At the PBE0@PBE level, the point defect Si$_{\mathrm{Ge}}$ in Ge$_3$C$_5$ (space group P$\bar{4}$3m, cubic) (on 1 of 24 sublattice sites) shows a theoretical widest gap near the Fermi level of 2.569 eV and a theoretical gap between filled and empty levels of 2.569 eV.
At the PET-MAD-S 1.6 (machine-learned potential) level, the neutral point defect V$_{\mathrm{Se}}$ (next to 3 Nb) in NbWSe$_4$ (space group P$\bar{6}$m2, hexagonal) (24-atom cell, chemical potentials of the pure elements) (remark: doubtful: it includes the strain energy of another functional's geometry) shows a defect formation energy of 2.7 eV.
At the PBE level, the point defect Cu$_{\mathrm{Zn}}$ (site 2 of 2) in ordered Mg$_{0.4}$Zn$_{0.6}$O (space group R$\bar{3}$m, rhombohedral) (on 1 of 12 sublattice sites) shows a net spin moment of the cell of 1.001 μB and a largest spin moment on one atom of 0.565 μB.
According to r²SCAN, the neutral point defect V$_{\mathrm{Hf}}$ in Hf$_2$Ge (space group I4/mcm, tetragonal) (24-atom host supercell, Hf-rich regime) (remark: doubtful: it includes the strain energy of another functional's geometry) has a defect formation energy of 4.3 eV.
According to r²SCAN, the neutral point defect V$_{\mathrm{Sb}}$ in NiCuSb$_2$ (space group P$\bar{3}$m1, trigonal) (cell size N$_{atoms}$ = 36) has a mean outward shift of the defect site's first shell of neighbours of 0.127 Å and a largest shift of a host atom of 0.180 Å.
At the MACE-MPA-0 (machine-learned potential) level, Co2LiCuO8 (space group Immm) shows a highest zone-centre vibration of the computed cell of 655.7 cm⁻¹ and an energy of mixing from CoCuO4 and CoLiO4 in the Cmmm structure of 8.824 meV/atom.
At the LDA level, the (010) face of RuRhCoAl$_3$ (space group Amm2, orthorhombic) (t$_{film}$ = 4.1 Å) shows a work function of 5.0 eV.
According to BLYP, the (001) face of rock-salt MgS (space group Fm$\bar{3}$m, cubic) (t$_{film}$ = 10.4 Å) has a theoretical band gap of 2.7 eV.
According to PBEsol+U, the neutral point defect V$_{\mathrm{Cr}}$ (4-fold site) in Cr$_2$F$_5$ (space group C2/c, monoclinic) (cell size N$_{atoms}$ = 28) has a net spin moment of the cell of 22 μB and a largest spin moment on one atom of 3.813 μB.
According to r²SCAN+rVV10, the neutral point defect V$_{\mathrm{Se}}$ (3-fold site) in BiSbSeTe$_2$ (space group P1, triclinic) (30-atom cell, chemical potentials of the pure elements) (remark: doubtful: it includes the strain energy of another functional's geometry) has a defect formation energy of 1.7 eV.
According to RPBE, the (110) face of chalcopyrite CuGaSe$_2$ (space group I$\bar{4}$2d, tetragonal) (t$_{film}$ = 8.0 Å) has a theoretical smallest direct gap of 1.202 eV. Measurements on bulk CuGaSe2 (chalcopyrite, I-42d) find a band gap of 1.67 eV (direct).
According to PBEsol, the (110) face of Fe$_5$CoNi$_4$ (space group P2/m, monoclinic) (t$_{film}$ = 8.5 Å) has a surface energy of 2.9 J/m2.
At the r²SCAN level, a thin (111)-oriented layer of Al (approximately 9 Å thick, with In on the outermost Al sites) (remark: doubtful) shows a density of states within about 0.2 eV of the Fermi level of 0.347 states/eV per atom.
At the PBEsol level, the (11$\bar{2}$0) face of RhPt (space group R$\bar{3}$m, rhombohedral) (t$_{film}$ = 6.8 Å) shows a surface energy of 2.5 J/m2.
At the r²SCAN level, the (10-10) surface of wurtzite BeO (space group P63mc) (18.7 Å film) (remark: doubtful: it includes the strain energy of another functional's geometry) shows a surface energy of 1.5 J/m2.
At the SevenNet-l3i5 (machine-learned potential) level, a neutral S vacancy in galena (PbS) (space group Fm-3m) (32-atom cell, Pb-rich) shows a defect formation energy of 0.8 eV.
According to LDA, ordered HfS$_{0.5}$SeTe$_{0.5}$ (space group P3m1, trigonal) (remark: doubtful) has a density of states within about 0.4 eV of the Fermi level of 0.166 states/eV per atom.
According to WC, the (11$\bar{2}$0) face of ordered LiTa$_{0.5}$Nb$_{0.5}$O$_3$ (space group R$\bar{3}$, rhombohedral) (t$_{film}$ = 10.4 Å) (remark: doubtful: the cells may differ in a second way, such as a distortion that only some of them made, so their differences needn't come from the stated change) has an electron affinity of 3.7 eV.
According to r²SCAN+D3(BJ), a sheet of Cd2PCl (space group P3m1) (1 layer) (remark: doubtful) has an electron affinity of 4.3 eV.
At the PBEsol level, the (110) face of cubic CrN (t$_{film}$ = 7.2 Å) (remark: not the ground state; doubtful) shows a mean distance to the nearest neighbour of 1.920 Å, a distance between the film's outermost nuclei of 5.842 Å and a shortest distance between two atoms of 1.868 Å.
According to PET-MAD-S 1.6 (machine-learned potential), CsNaF$_3$ (space group Pm$\bar{3}$m, cubic) has an elastic Debye temperature of 186.4 K.
At the PBEsol level, the (010) surface of BaSr (space group Cmmm) (10.1 Å film) shows a work function of 2.6 eV.
At the HSE06 level, ordered Al$_{0.875}$In$_{0.125}$P$_{0.75}$As$_{0.25}$ (space group C2, monoclinic) shows a theoretical widest gap near the Fermi level of 2.255 eV and a theoretical gap between filled and empty levels of 2.255 eV.
According to LDA, CaIn$_2$ (space group P6$_3$/mmc, hexagonal) (ε$_{biaxial}$ = -2.4%, strain plane (0001)) has a density of states within about 0.4 eV of the Fermi level of 0.163 states/eV per atom.